First-principles data

N_O defect in a-Ga-Zn-O (Ga/Zn = 1/5), at an O position whose bonds to Zn were 1.90, 1.95, 1.99 and 2.06 Å long before the defect was created; HSE06 (relaxed in HSE06) (remark: a learned potential made the glass; not checked against measurements, and a related check on crystals missed; one site in one model); effective electron–electron correlation energy U: 0.37 eV
formation of Si(OH)4 and TiCl(OH)3 from HCl and Ti(OH)3(OSi(OH)3) in an aqueous medium, non-ionized species at 1 mol·L⁻¹ in pure water, solvent not modeled explicitly; ωB97M-V/C-PCM//B3LYP-D4 (remark: checked against only a few measurements); Gibbs free energy of reaction at 25 °C: -26.6 kJ/mol